Crystal & Space group & System & Theory & Atomic volume [A^3/atom] \\
\hline
SnPd2CaSi & No. 107 & - & PBEsol & 19.5 \\
Cu2SnIn & No. 164 & 4/4 SL & PET-OMAD-S (machine-learned potential) & 18.2 \\